Simulation summary

Q: What does DFT-LDA give for L12 Zn3Nb [Pm-3m, cubic]?
A: The average DOS within approximately ±0.2 eV of the Fermi level is 0.332 states/eV per atom, the ⟨vF⟩ is 5.645 10⁵ m/s, the G_VRH is 85.45 GPa, the polycrystalline Young's modulus (Hill) is 215.8 GPa, the stiffness matrix element C11 is 235.1 GPa and the stiffness matrix element C12 is 109.8 GPa.

Q: What does CHGNet 0.3.0+D3(BJ) (machine-learned potential) give for WRb3O3F3 [R3, rhombohedral]?
A: The atomic volume is 19.3 Å^3/atom.

Q: What does MACE-MPA-0 (machine-learned potential) give for Sr2N2Cl [C2/c, monoclinic] (biaxially strained by -3% in the (001) plane, cell otherwise fixed)?
A: The strain energy per atom is 13.72 meV per atom and the direction-averaged in-plane stress σip (positive for tension) is -3.942 GPa.

Q: What does r²SCAN+rVV10 give for SnTe [Pnma] (at 4 GPa)?
A: The average DOS within approximately ±0.2 eV of the Fermi level is 0.049 states/eV per atom.

Task: estimate the HSE06 hybrid DFT result for Fr2AsOCl4F [I4mm, tetragonal] (-2.4% [001] uniaxial strain, lateral dimensions fixed).
Answer: computed min. direct gap 3.549 eV

Task: estimate the HSE06 hybrid DFT result for InPd3 [Pm-3m, cubic] (-1.6% strain applied along the [110] axis) (remark: without LO-TO splitting).
Answer: highest phonon wavenumber at q = 0 (without LO–TO splitting) 199 1/cm

Q: What does HSE06 hybrid DFT give for LaPtGe2Al [I4mm, tetragonal] (lattice fixed to that of LaPtGe2Si) (remark: without LO-TO splitting)?
A: The highest phonon wavenumber at q = 0 (without LO–TO splitting) is 367 1/cm.

Q: What does DFT-LDA give for BiIn2SbTe4 [P2/m, monoclinic]?
A: The computed Eg is 0.00 eV.

Q: What does r2SCAN meta-GGA give for Ru2YbSi2 [I4/mmm, tetragonal]?
A: The ρ is 8.666 g/cm^3, the mean distance to the closest neighbouring atom is 2.522 Å, the a is 4.163 Å, the c-axis lattice parameter is 9.537 Å and the ⟨d⟩ from the Ru site to its 4 NNs is 2.361 Å.

Task: estimate the HSE06 hybrid DFT result for sodium hexachlorostannate (Na2SnCl6) [P-31m, trigonal].
Answer: ω_max(Γ) of the simulation cell 305.6 1/cm

Q: What does r²SCAN+D3(BJ)-ATM give for TlK2PO4 [Imm2, orthorhombic]?
A: The ε(0) is 16.6.

Task: estimate the PET-OMAD-S (machine-learned potential) result for In4P2AsSb [P-42m, tetragonal].
Answer: atomic volume 28.2 Å^3/atom

Q: What does r2SCAN meta-GGA give for ordered InP0.8Sb0.2 [I-4, tetragonal]?
A: The atomic volume is 27.4 Å^3/atom.

Task: estimate the DFT (PBEsol) result for PbB2HfSe6 [R-3, rhombohedral].
Answer: lowest zone-centre optic mode frequency (negative when imaginary) 22.41 1/cm

Q: What does r²SCAN+D4 give for AlIn4PAs4 [Imm2, orthorhombic] (+3% [100] uniaxial strain, lateral dimensions fixed)?
A: The computed Eg is 0.47 eV.

Q: What does vdW-DF give for SnMg3S4 [P4/mmm, tetragonal]?
A: The atomic volume is 21.2 Å^3/atom.

Q: What does r2SCAN meta-GGA give for CrVO4-type indium vanadate ((100) biaxial strain, ε = +1.5%)?
A: The computed Eg is 3.61 eV.

Task: estimate the HSE06 hybrid DFT result for vacancy-ordered double perovskite Cs2SnBr6 [Fm-3m].
Answer: atomic volume 38.4 Å^3/atom

Task: estimate the r2SCAN meta-GGA result for Ge3Si [R3m] (+1% biaxial strain in the (0001) plane).
Answer: strain energy per atom 2.386 meV per atom and direction-averaged in-plane stress σip (positive for tension) 1.869 GPa

Task: estimate the HSE06 hybrid DFT result for ordered Mg0.25Cd0.75O [P-43m, cubic] (-0.75% strain applied along the [110] axis).
Answer: lowest zone-centre optic mode frequency (negative when imaginary) 86.03 1/cm

Task: estimate the HSE06 hybrid DFT result for CsKGa2Pb2 [P4mm] (remark: doubtful: it relaxed to a cell whose proportions differ from the given one's by over 8%).
Answer: computed Eg 0.00 eV

Q: What does PBEsol+D3(BJ) give for K4H2O2BrCl [Pm, monoclinic] (remark: doubtful)?
A: The hole effective mass (harmonic mean over directions) is 2.542 m0.

Q: What does DFT (PBEsol) give for TaNbW2 [Fm-3m]?
A: The lowest zone-centre optic mode frequency (negative when imaginary) is 164.2 1/cm, the λ is 0.292 and the average distance an electron travels between collisions at 300 K is 15.79 nm.

Task: estimate the DFT (PBEsol) result for Ca2SrSSe2 [Immm, orthorhombic] (biaxially strained by -3.6% in the (001) plane, cell otherwise fixed) (remark: without LO-TO splitting).
Answer: highest phonon wavenumber at q = 0 (without LO–TO splitting) 273 1/cm

Task: estimate the HSE06 hybrid DFT result for MgYAlSn2 [P3m1].
Answer: atomic volume 26.1 Å^3/atom

Q: What does DFT (PBEsol) give for monoclinic nickel diphosphide?
A: The bulk modulus K is 121 GPa.

Q: What does HSEsol+SOC give for RuIr3 [Imm2, orthorhombic]?
A: The average DOS within approximately ±0.4 eV of the Fermi level is 0.825 states/eV per atom and the ΔE_mix vs. P63/mmc Ru and P63/mmc Ir is -59.13 meV per atom.

Q: What does MS0 give for BiPtDy [F-43m, cubic]?
A: The average DOS within approximately ±0.4 eV of the Fermi level is 1.511 states/eV per atom, the spin polarization near the Fermi level is -87.71 % and the largest on-site spin moment is 4.655 μ_B.

Q: What does r2SCAN meta-GGA give for Na3Br2Cl [Cmcm]?
A: The ε(0) is 6.1.

Task: estimate the DFT (PBEsol) result for Ga2Zr [Cmcm, orthorhombic].
Answer: computed Eg 0.00 eV

Task: estimate the DFT-LDA result for Sn2Cu2Ca [C2/m, monoclinic] (remark: without LO-TO splitting).
Answer: highest phonon wavenumber at q = 0 (without LO–TO splitting) 224 1/cm

Task: estimate the PET-OMAD-S (machine-learned potential) result for Be3Cd2Zn2S7 [R3m].
Answer: enthalpy of formation -0.80 eV atom⁻¹